Crystal & System & Theory & Remark & Segregation energy from a substitutional site in bulk RuAl (negative if bound) (most stable site) [eV] \\
\hline
substitutional Ni on the Ru site at the Σ3 (111)[1-10] symmetric tilt grain boundary of CsCl-type RuAl & one impurity atom per 0.62 nm² & PBEsol & not checked against measurements & 0.09 \\